DFT results

Calculations on Mg2CdZn3O6 (P3m1) (-1.6% biaxial strain in the (10-10) plane) with DD-r2SCANH yield a calculated smallest direct gap of 4.104 eV. Calculations on SrB₂SiS₆ (P1, #1) (at the lattice parameters of BaB₂SiS₆) with DFT-PBEsol yield a calculated smallest direct gap of 2.743 eV. With DFT-HSE06, we obtain for BaTiP2S8 (P-3) (+4.5% biaxial strain in the (0001) plane, other dimensions held) a calculated smallest direct gap of 1.720 eV. Calculations on Ga4BAs5 (I-4m2) (on the lattice of Ga4BP5) with AM05 yield a calculated smallest direct gap of 0.307 eV.